Crystal, Symmetry, Case, Theory, Remark, Result
AuSn3Sb, P2_1/c, "(001) surface plane, 5.9 Å slab", DFT (r2SCAN), doubtful, density of states within about 0.2 eV of the Fermi energy 0.492 states/eV per atom
AlB2, P6/mmm, "(10-11) surface, 18.3 Å film", DFT (PBEsol), -, density of states within about 0.2 eV of the Fermi energy 0.100 states/eV per atom
Ti2NbRu6Al3, P-3m1, "(10-10) surface, 3.7 Å film", rev-vdW-DF2, -, density of states within about 0.2 eV of the Fermi energy 1.028 states/eV per atom
Pd4CuSn, C2/m, -, AM05, -, density of states within about 0.2 eV of the Fermi energy 0.417 states/eV per atom
Ba6Pt2Au, P-31m, "(10-10) surface, 20.5 Å film", r2SCAN+rVV10+SOC, -, density of states within about 0.2 eV of the Fermi energy 0.702 states/eV per atom
V2WSi6, C222, -, optB86b-vdW, -, density of states within about 0.2 eV of the Fermi energy 0.463 states/eV per atom
SrZn2As2, -, "(100) film, about 8 Å thick (on the ordered crystal's own axes), with Bi for the outermost As", DFT (PBEsol), -, density of states within about 0.2 eV of the Fermi energy 0.422 states/eV per atom
PdNiIn3, P-3m1, -, HISS, -, density of states within about 0.2 eV of the Fermi energy 0.243 states/eV per atom
Y3AuAl3Ge2, P-62m, "(10-10) surface, 18.1 Å film", r2SCAN+SOC, -, density of states within about 0.2 eV of the Fermi energy 0.422 states/eV per atom
Ca3InGa, Cmcm, "(001) surface, 7.9 Å film", HLE17, doubtful, density of states within about 0.2 eV of the Fermi energy 0.836 states/eV per atom
Sc3Cu, Immm, -, hybrid DFT (HSE06), -, density of states within about 0.2 eV of the Fermi energy 0.707 states/eV per atom; ⟨vF⟩ 3.469 10⁵ m/s
LaFeSi3, I4mm, "(100) surface plane, 8.3 Å slab", HISS, -, density of states within about 0.2 eV of the Fermi energy 0.338 states/eV per atom
TiMoSe4, C2/m, "two-dimensional crystal, 2L", rev-vdW-DF2, -, density of states within about 0.2 eV of the Fermi energy 0.613 states/eV per atom
LaAgGa2Al, I-4m2, "(100) surface, 6.4 Å film", DFT (PBEsol), -, density of states within about 0.2 eV of the Fermi energy 0.575 states/eV per atom
TiPt, P4/mmm, -, DFT (PBEsol), -, density of states within about 0.2 eV of the Fermi energy 0.992 states/eV per atom; ⟨vF⟩ 4.194 10⁵ m/s
LaRhGe2, Cmcm, "(001) surface, 6.5 Å film", HISS, -, density of states within about 0.2 eV of the Fermi energy 0.382 states/eV per atom